Computed values

When Na2Li2Se3S (P3m1) is calculated with HSE06@PBE, the calculated band gap is 1.34 eV.
When WTi3Si2Ge2 (Pm, monoclinic) is calculated with r2SCAN, the energy of formation is -0.31 eV/atom.
We ran PW91 on the cesium sulfide Cs2S3 (Cmc2_1, orthorhombic) (+5.4% shear, axes [010] and [001]) and found that its mean electron mass is 0.67 m_e.
When AuAlSTe (R3m, rhombohedral) is calculated with PET-OMAD-S (machine-learned potential), the lowest optical phonon at the zone centre (negative if imaginary) is 24.13 cm⁻¹.
When cubic PbTiO3 (Pm-3m, cubic) (under 4 GPa) is calculated with PBE, the lattice constant a is 3.938 Å, the density is 8.241 g/cm³, the mean distance to the nearest neighbour is 2.132 Å, the shortest distance from Pb to its first shell of neighbours is 2.785 Å, the longest distance from Pb to its first shell of neighbours is 2.785 Å and the change in volume is -2.209 %. Experimentally, PbTiO3 (P4mm) at ambient pressure has a density of 7.72 g/cm³ (ceramic). Experimentally, PbTiO3 (cubic perovskite, Pm-3m) at ambient pressure has a = 3.96 Å.
When Si3GeN4SeO (P1, triclinic) ((100) in-plane biaxial strain of +1.5%) is calculated with CHGNet 0.3.0+D3(BJ) (machine-learned potential), the energy relative to the unstrained cell is 3.444 meV/atom and the mean in-plane stress, positive in tension is 2.816 GPa.
When chalcopyrite AgAlSe2 (I-42d, tetragonal) (in the unit cell of AgGaSe2) is calculated with PBE, the lowest optical phonon at the zone centre (negative if imaginary) is 30.70 cm⁻¹.
When a 2D form of GeBi2Te4 (uniaxial ε = +2% along the shortest lattice translation) is calculated with PBEsol (remark: doubtful), the electron affinity is 4.50 eV.
When HgNBr (P2_1/c, monoclinic) (under 4 GPa) is calculated with r2SCAN, the mean electron mass is 0.28 m_e.
We ran PBEsol+U on Ca2Zn3Se2Te3 (R3m, rhombohedral) and found that its hole mass (harmonic mean over directions) is 0.455 m_e.
We ran PBE on the palladium chromium oxide PdCrO2 (C2/m, monoclinic) ((001) in-plane biaxial strain of +1.5%) and found that its net moment is 0.00 μB/atom.
When the indium gallium scandium nitride In2Ga3ScN6 (P3m1, trigonal) is calculated with RPBE, the hole mass (harmonic mean over directions) is 0.535 m_e.